Calculations on one Ir atom on free-standing monolayer 1H-MoSe2 with two Se vacancies, one in each face and as close as they can be with RPBE on r²SCAN+rVV10 geometries (remark: the same calculation in r2SCAN+rVV10 missed its lab check) yield an adsorption energy at the most stable site, relative to the isolated atom (positive = bound) of 4.52 eV, a ΔE$_{TS}$ for atom permeation, referenced to the gas-phase atom of -3.78 eV, an energy of the most strongly bound site measured from the adatom state on the pristine sheet of -2.32 eV and a transition-state energy for passing through the sheet, relative to an adatom on the pristine sheet of -1.59 eV.
Calculations on a surface In atom (bonded to 4 O, and to F of the adsorbate; 1.0 Å below the adsorbate-free surface's top heavy atom) beside intact adsorbed XeF2 on pristine am-InGaZnO$_4$ surface (adsorbate coverage of 0.86 per nm²) with PBEsol ΔSCF on r²SCAN+rVV10 geometries (remark: its lab check passed, but had no case like this; one small patch, and a learned potential made the glass; at best metastable, as a reacted form is lower) yield an In 3d5/2 BE shift from the substrate signal of -0.17 eV.